Computed values

compound	space group	method	remark	ΔE_mix vs. P212121 BaGeO3 and P212121 BaSnO3 [meV/atom]
Ba4Sn3GeO12	P1, triclinic	r²SCAN+D3(BJ)-ATM	doubtful: it includes the strain energy of another functional's geometry	13.52
Ba2SnGeO6	P21, monoclinic	r²SCAN+D3(BJ)-ATM	doubtful: it includes the strain energy of another functional's geometry	18.82